## CdZr<sub>3</sub> (space group #223)
hybrid DFT (HSE06) results
remark: doubtful: it includes the strain energy of another functional's geometry
formation enthalpy: -0.06 eV/atom

## Hf<sub>4</sub>S<sub>2</sub>Se<sub>5</sub>Te (space group #156)
DFT (LDA) results
calculated energy gap: 0.00 eV

## Ir<sub>4</sub>WV (space group #13), SL with (m, n) = (2, 2)
DFT (PBEsol) results
density of states N(E) averaged over approximately E<sub>F</sub> ± 0.4 eV: 0.889 states/eV per atom

## Ni<sub>4</sub>Co<sub>4</sub>N (space group #25), SL with (m, n) = (2, 2)
DFT (PBEsol) results
density of states N(E) averaged over approximately E<sub>F</sub> ± 0.4 eV: 1.235 states/eV per atom
spin polarization around the Fermi energy: -51.23 %
maximum local spin moment: 1.905 μB

## MnMgSe<sub>2</sub> (space group #123), SL with (m, n) = (1, 1)
MVS results
remark: not the ground state
maximum local spin moment: 4.512 μB

## ordered NbTiMo₀.₅W₀.₅Co (space group P4mm, tetragonal), periodic 1/1 multilayer
PET-OMat-S (machine-learned potential) results
G<sub>Hill</sub>: 52.87 GPa
Young's modulus (Voigt–Reuss–Hill average): 144.5 GPa
c<sub>11</sub>: 263.2 GPa
c<sub>12</sub>: 161.9 GPa
c<sub>13</sub>: 118.9 GPa
c<sub>33</sub>: 299.0 GPa

## Pb<sub>2</sub>Cs<sub>2</sub>AsP (space group #160), SL with (m, n) = (2, 2)
DFT (PBEsol) results
formation enthalpy: -0.30 eV/atom

## Ga<sub>3</sub>CdCa (space group #119)
OFR2 results
density of states N(E) averaged over approximately E<sub>F</sub> ± 0.4 eV: 0.229 states/eV per atom

## Mg<sub>2</sub>CdTi (space group #123)
DFT (LDA) results
density of states N(E) averaged over approximately E<sub>F</sub> ± 0.4 eV: 0.917 states/eV per atom

## Sc<sub>2</sub>Se<sub>3</sub> (scandium(III) selenide), 2D sheet, bilayer, parallel stacking, Se over Sc
N12-SX results
ionization energy: 6.79 eV

## ZnSbP (space group #160)
hybrid DFT (HSE06) results
calculated energy gap: 0.00 eV

## Sr2CuBi (space group Fm-3m)
DFT (PBEsol) results
remark: doubtful: the gap is so narrow that the bands may be crossed or inverted
calculated energy gap: 0.07 eV

## La2CoNiCu2Si4 (space group P4mm), 1 + 1 superlattice
LAK results
density of states N(E) averaged over approximately E<sub>F</sub> ± 0.4 eV: 0.493 states/eV per atom

## Mo<sub>3</sub>Cr<sub>3</sub>Ge<sub>2</sub> (space group #155), SL with (m, n) = (1, 1)
DFT (r2SCAN) results
theoretical density: 9.083 g cm⁻³
mean NN distance: 2.436 Å
cell parameter a: 6.735 Å
cell parameter along the c axis: 8.226 Å
average bond length from Cr to its 14 closest atoms: 2.761 Å
average bond length from Mo to its 14 closest atoms: 2.768 Å

## CuHf (space group #129)
PET-OMAD-S (machine-learned potential) results
formation enthalpy: -0.17 eV/atom

## InPdNb<sub>4</sub> (space group #65)
PET-OMAD-S (machine-learned potential) results
bulk modulus K: 154 GPa

## InSn (space group P4/mmm), 3 + 3 superlattice
HSE12s results
calculated energy gap: 0.00 eV
expt.: InSn (phase not stated): band gap 0 eV (a metal, no gap)

## PbPdY<sub>2</sub> (space group #11)
DFT (PBEsol) results
density of states N(E) averaged over approximately E<sub>F</sub> ± 0.4 eV: 0.546 states/eV per atom

## Ca2Sn4Se3S3 (space group P2/c), 2 + 2 superlattice
hybrid DFT (HSE06) results
formation enthalpy: -0.96 eV/atom

## Hg<sub>3</sub>Cd<sub>3</sub>S<sub>4</sub>Se<sub>2</sub> (space group #1), SL with (m, n) = (2, 2)
DFT (PBEsol) results
calculated energy gap: 0.00 eV

## La2Ni2SnSiN2 (space group P21/m), 2 + 2 superlattice
SevenNet-0 (machine-learned potential) results
bulk modulus K: 105 GPa

## AuZnNi<sub>8</sub>Sc<sub>2</sub> (space group #115), SL with (m, n) = (1, 1)
DFT (PBEsol) results
formation enthalpy: -0.43 eV/atom

## CaBrCl (calcium bromide chloride) (space group #65), SL with (m, n) = (1, 1)
SevenNet-l3i5 (machine-learned potential) results
atomic volume: 31.9 Å³ per atom

## AlB2-type chromium diboride
BEEF-vdW results
net spin moment: 0.40 Bohr magnetons per atom